Q: What does vdW-DF2 give for N₂H₄ adsorbed on the bare (111) facet of Pd (coverage 0.95 × 10¹⁴ cm⁻², molecular state)?
A: The shortest bond from adsorbate N to surface Pd is 2.21 Å.